Calculations on FeIr₂Al₃ (P4/mmm) with optB88-vdW yield a largest local magnetic moment (spin contribution) of 0.000 μB.
Calculations on rubidium hexafluorouranate(IV) (Rb₂UF₆) (P6̄2m) with HISS yield a largest local magnetic moment (spin contribution) of 1.710 μB.
With M06-SX, we obtain for K₂BaIrO₄ (I4̄m2) ((001) biaxial strain, ε = -1%) a largest local magnetic moment (spin contribution) of 1.836 μB.
With HSE06, we obtain for Cr₂Se₂ClI (Pmm2) (under biaxial strain of +3% in the (001) plane, other dimensions fixed) a largest local magnetic moment (spin contribution) of 3.181 μB.
With HSE06, we obtain for TlCrO2Cl2 (Pmm2) (spins ferromagnetic) a largest local magnetic moment (spin contribution) of 2.672 μB.
With HSE06, we obtain for MgV₂O₅ (Cmcm) (+2.4% uniaxial deformation along [001]) a largest local magnetic moment (spin contribution) of 1.030 μB.
Calculations on α-oxygen (C2/m) ((100) biaxial strain, ε = -3%) with LDA yield a largest local magnetic moment (spin contribution) of 0.805 μB, a strain energy per atom of 1.155 meV atom⁻¹ and an average in-plane stress (tensile positive) of -0.463 GPa.
Calculations on ZrNb2VN4 (P2/m) (spins alternating (010) planes) with HSE06 yield a largest local magnetic moment (spin contribution) of 2.203 μB.
With r2SCAN, we obtain for FeZrF₆ (P4/mmm) (ordered, space group P4/mmm, 67% unlike pairs) a largest local magnetic moment (spin contribution) of 3.744 μB.
With HISS, we obtain for AgSnZnMnSe₄ (C2) (120° spin spiral) a largest local magnetic moment (spin contribution) of 4.309 μB.
With rev-vdW-DF2, we obtain for nickel perrhenate (NiRe₂O₈) (P3̄) (120° spin spiral) a largest local magnetic moment (spin contribution) of 1.577 μB and a ΔE with respect to the FM-start solution of -0.694 meV per Ni atom.
Calculations on CrRh₂Ge (I4/mmm) with LDA yield a largest local magnetic moment (spin contribution) of 2.129 μB.
Calculations on KTiSe₂ (C2/c) with HSE06 yield a largest local magnetic moment (spin contribution) of 0.898 μB.
With LDA+U, we obtain for RbFeGaF₆ (P312) a largest local magnetic moment (spin contribution) of 3.783 μB.
Calculations on Mn₃Sn₂S₂ (R3̄m) with WC yield a largest local magnetic moment (spin contribution) of 1.700 μB.
Calculations on C₂₀H₁₄MnO₁₀ (P1̄) with rVV10 yield a largest local magnetic moment (spin contribution) of 4.226 μB.
In the lab, LiCrS2 (P-3m1) shows an ordered moment of 2.26 μB (for Cr, powder neutron diffraction). With HSEsol, we obtain for LiCrS₂ (C2/m) a largest local magnetic moment (spin contribution) of 2.973 μB.
Calculations on C₄H₂₄Cl₂N₈NiO₈S₄ (P1̄) with MGGAC yield a largest local magnetic moment (spin contribution) of 1.668 μB.
Calculations on an ultrathin sheet of chromium thiophosphate (CrPS₄) with PBEsol yield a largest local magnetic moment (spin contribution) of 2.607 μB.
Calculations on NiCO₅ (P1) (uudd state) with rVV10 yield a largest local magnetic moment (spin contribution) of 1.151 μB and a ΔE with respect to the FM-start solution of 0.338 meV per Ni atom.
With r2SCAN-L, we obtain for LiMnPO (Pmma) a largest local magnetic moment (spin contribution) of 2.750 μB.
With MS-PBEl, we obtain for PbMn₂F₆ (P3̄1m) (at the lattice parameters of PbCo₂F₆) a largest local magnetic moment (spin contribution) of 4.595 μB.
Calculations on Fe₂BiNbO₆ (R3) with mBJ yield a largest local magnetic moment (spin contribution) of 3.702 μB.
With SCAN, we obtain for HfCr₂In (P4/mmm) (remark: not the ground state) a largest local magnetic moment (spin contribution) of 2.642 μB.